| Crystal | Space group | Case | Functional | Remark | Extrinsic diffusion activation energy (fixed vacancy concentration) [eV] |
|---|---|---|---|---|---|
| cubic HfC | Fm-3m | vacancy-mediated migration of zinc, replacing carbon, with a carbon-site vacancy as its partner | RPBE on r²SCAN geometries | the same calculation in r2SCAN missed its lab check | 3.36 |